PBEsol predicts that Hg2Cd2SeSTe2 in Pmm2 has a volume of 30.4 Å³ per atom.
r²SCAN predicts that NbBiSr2O6 in P4/mmm has a volume of 15.2 Å³ per atom.